DFT results

## body-centered cubic molybdenum, migration of the N interstitial, path: the lowest for long-range travel
PBEsol results
barrier height for migration: 0.78 eV

## amorphous InGaZnO4 of low density (5.24 g/cm³), Ga atom (bonded to 4 O; 3.69 Å from the defect) at an O vacancy (charge +2; the missing O was bonded to 2 Ga and 2 Zn; nearest metals Zn at 1.8 Å, Zn at 2.5 Å, Ga at 2.5 Å, Ga at 2.6 Å and Zn at 3.5 Å)
LAK on r2SCAN geometries results
remark: such values missed their lab check; a learned potential made the glass; includes a lasting rearrangement of the glass; the sign means little, as η is near 1
C_Q(⁷¹Ga): 15.1 MHz

## indium gallium oxide (amorphous, 3 In per 1 Ga), O atom (bonded to 1 In and 2 Ga; 3.01 Å from the defect) at an O vacancy holding one H (charge +1; as H on metal; the missing O was bonded to 1 In and 2 Ga; nearest metals Ga at 2.1 Å, In at 2.3 Å, Ga at 2.7 Å, Ga at 3.3 Å and In at 3.5 Å)
r2SCAN results
remark: such values missed their lab check; a learned potential made the glass
C_Q (e²qQ/h) of ¹⁷O: 3.56 MHz
asymmetry parameter of the nuclear quadrupole interaction: 0.64

## amorphous Ga2O3, Ga atom (neighbours O at 1.91, 1.91, 1.93 and 2.00 Å; nearest metal Ga at 2.92 Å; 1.89 Å from the defect) with the most spin in its sphere at an O vacancy (charge +1; the missing O was bonded to 3 Ga; nearest metals Ga at 1.7 Å, Ga at 1.9 Å, Ga at 2.4 Å, Ga at 3.3 Å and Ga at 3.6 Å)
r2SCAN results
remark: a learned potential made the glass; this form is never the stable one in HSE06
s-like net spin within the atom's PAW radius: 0.058 electrons
on-site p spin magnetisation within the PAW radius: 0.053 electrons
net spin of d character in the atom's projector augmented-wave sphere: 0.010 electrons

## a-HfO₂ (6.7 OH/nm²), reaction O-H* + Ru(EtCp)2 → O-Ru(EtCp)* + EtCpH (Ru(EtCp)2 = bis(ethylcyclopentadienyl)ruthenium) at a full inhibitor layer of ethanol (bound by EtOH + OH* → C2H5O* + H2O; 5.9 per nm²), less one molecule per cell,, surface cell area 1.19 nm², p = 10 Pa
transition-state theory on ωB97M-V//r2SCAN+rVV10 results
remark: not checked against measurements; an unconfirmed saddle; one patch of a glass that a learned potential made; with estimated vibrations
Arrhenius activation energy of the reaction from the adsorbed state at 250 °C: 2.90 eV
log10 of the first-order rate constant for reaction of the adsorbed species, in s⁻¹, at 250 °C: -15.5
log kb (base 10, backward reaction, s⁻¹) at 250 °C: 12.7
lg of the reactive collision probability at the surface at 250 °C: -25.8

## scission of surface-bound CCHCHC(C)O into surface-bound CHCHC and CCO on Rh(211)
r2SCAN+rVV10//rev-vdW-DF2 results
remark: the same calculation in rev-vdW-DF2 missed its lab check; the slab's lower magnetic state isn't used
activation barrier relative to the adsorbed reactant: 1.24 eV

## gas-phase dissociative ionization e⁻ + As(tBu)Cl2 → As(tBu)Cl + Cl⁺ + 2 e⁻
PBE0-D3(BJ)//ωB97X-D3(BJ) results
remark: not checked against measurements
thermodynamic threshold (T = 0 K): 16.33 eV

## hexafluorobutadiene adsorbed on bare Si(100), with buckled dimers (p(2×2)), coverage 0.85 per nm², intact
ωB97M-V//r2SCAN+rVV10 results
remark: the same calculation in r2SCAN+rVV10 missed its lab check
adsorption energy, negative when adsorption is favourable: -3.61 eV

## L12 Pd₃Sc, cell and coordinates from the r²SCAN meta-GGA
LAK results
⟨vF⟩: 6.60 ×10⁵ m/s

## Me3Ga on the clean (100) face of TiN, undissociated, 0.86 molecules/nm²
r2SCAN+rVV10 results
shortest bond length between an C atom of the adsorbate and an Ti atom of the surface: 2.67 Å
shortest bond length between an Ga atom of the adsorbate and an N atom of the surface: 2.07 Å
largest Ga-C bond length change upon adsorption: 0.062 Å

## LaF₃ surface with (0001) orientation, ligand transfer F* + AlCl(CH3)2 → Cl* + AlF(CH3)2, which hands Cl to a top La atom (originally bonded to 9 F), cell area 1.33 nm²
ωB97M-V//r2SCAN+rVV10 results
remark: r2SCAN+rVV10 missed its lab check on barriers; a higher saddle may lie on the way; a lower path may exist; the saddle may be that of another motion
intrinsic barrier from the adsorbed state: 0.48 eV
transition-state energy relative to the separated reactants: -1.44 eV
reverse activation barrier relative to the adsorbed products: 1.10 eV
Ea,overall (largest rise from any state to a later one, incl. desorption): 2.11 eV

## gaseous SnMeF3, name: trifluoro(methyl)tin
ωB97M-V//ωB97X-D3(BJ) results
C 2p character of the vertically ionized orbital: 47 %
F 2p character of the vertically ionized orbital: 36 %
Sn 5p character of the vertically ionized orbital: 4 %
Sn 5s character of the vertically ionized orbital: 4 %
rms radius of the orbital vacated by ionization without geometry relaxation: 1.9 Å

## W (space group Im-3m), H migration by the interstitial mechanism, no tunneling
RPBE + harmonic transition-state theory on rescaled r2SCAN geometries and vibrations results
remark: the same calculation in r2SCAN missed its lab check on activation energies
log10 diffusivity (m²/s, T = 100 °C): -9.4
log10 diffusivity (m²/s, T = 400 °C): -8.2
log10 diffusivity (m²/s, T = 800 °C): -7.6
activation energy for diffusion from the Arrhenius slope at 400 °C: 0.20 eV
base-10 logarithm of the Arrhenius prefactor for diffusion in m²/s at 400 °C: -6.7

## parallel bilayer of SnS2 on HfS2 in AbC CaB stacking, site order bottom to top, uppercase = anion, coherently strained layers
optB86b-vdW results
remark: not checked against measurements
electrostatic potential difference (vacuum above minus vacuum below): 90.4 mV

## Sc-substituted polar orthorhombic HfO₂ with Sc on 6.25% of cation sites and 1.56% of the O sites vacant to compensate it, (001) thin film under -1% epitaxial strain, equal biaxial, one Hf₃₀Sc₂O₆₃ SQS supercell, single-domain, Cartesian 1 along the longest lattice vector of the polar cell, 3 along +P with fluorite as the zero of polarization
r2SCAN results
remark: not checked against measurements
stiffness matrix element C44: 92 GPa
stiffness matrix element C55: 93 GPa
stiffness matrix element C66: 134 GPa

## ordered Hf₀.₅Zr₀.₅O₂ (space group #65), Y incorporated on the Hf sublattice
r2SCAN with HSE06 band edges results
remark: a further charge may be stable; this method missed its lab check
max. stable charge state q: 0.00 e
lowest stable charge state: -1 e